Mn₂Ir₄InAl in P4/mmm; rVV10; lowest optical phonon at the zone centre (negative if imaginary) 83.26 cm⁻¹
PbCdSn₂Se₄ in Fmmm; r2SCAN; computed band gap 0.00 eV
NiCo₂Ge₂ in P4/mbm; vdW-DF-C09; density of states within about 0.2 eV of the Fermi level 0.705 states/eV per atom
1T-TaTe2 in P-3m1; r2SCAN+rVV10; density of states within about 0.2 eV of the Fermi level 0.583 states/eV per atom; mean Fermi velocity 5.117 10⁵ m/s
UNiP2 in P4/nmm; PBEsol; density of states within about 0.2 eV of the Fermi level 1.297 states/eV per atom; spin polarisation near the Fermi level 63.53 %; shear modulus (Hill average) 72.30 GPa; Young's modulus (Hill average) 188.1 GPa; elastic constant C11 262.5 GPa; elastic constant C12 103.5 GPa
B2 W₀.₅Mo₀.₅ in Pm3̄m, ε_biax = +2% in the (001) plane; r2SCAN; volume 16.2 Å³ per atom
Hf7Ga2O6 in C2/m; PET-OMat-S (machine-learned potential); volume 14.2 Å³ per atom
SO₂ in Fm3̄m; LDA; energy relative to the Aea2 structure 1265 meV/atom
Ni₂Cu₃Au₃ in P2/m; MACE-MPA-0 (machine-learned potential); volume 14.3 Å³ per atom
α-Bi₂O₃ in P2₁/c, +1% [100] uniaxial strain; GW (G0W0 from HSE06); computed band gap 3.43 eV [experiment: unstrained Bi2O3 (α, monoclinic, P21/c): band gap = 2.85 eV]
Nb2Ni in I4/mcm; LDA (remark: doubtful: it includes the strain energy of another functional's geometry); formation energy -0.16 eV per atom
BaIrSiO₆ in P312; LDA; computed band gap 0.00 eV
B5P3As2 in C2; PBEsol; formation energy -0.27 eV per atom
TlGaF₆ in R3̄, ε_biax = +1.5% in the (0001) plane; HSE06; mean electron effective mass 0.53 electron masses
MnIrCoSn in F-43m; PBEsol; lowest optical phonon at the zone centre (negative if imaginary) 167.4 cm⁻¹
rutile SnO2 in P42/mnm, -1.5% biaxial strain in the (100) plane; HSE06; mean electron effective mass 0.24 electron masses [experiment: unstrained SnO2 (rutile, P42/mnm): electron mass = 0.24 m_e]